Calculated properties

Within DFT-r2SCAN, YSc2AlN4 in No. 123 is found to have a volume of 11.7 Å³ per atom.
NiAuSn8 in C222 was studied in MACE-MPA-0 (machine-learned potential), where its shear modulus (Hill average) equals 13.45 GPa and its Young's modulus (Hill average) equals 37.23 GPa.
Within DFT-PBE, rock-salt NbC in Fm-3m is found to have an elastic constant C44 of 165.6 GPa, a Poisson's ratio (Hill average) of 0.227, a longitudinal speed of sound in a polycrystal of 8.593 km/s, a transverse speed of sound in a polycrystal of 5.110 km/s and an elastic Debye temperature of 751.5 K. Experiment gives it a C44 of 150 GPa (rock salt, single crystal), a Poisson's ratio of 0.22 (298 K) and a Debye temperature of 761 K (calorimetric, per gram-atom of alloy, low-temperature heat capacity).
Within PBE+D3(BJ), WTaSe2Te2 in No. 187 is found to have a formation energy of -0.37 eV per atom.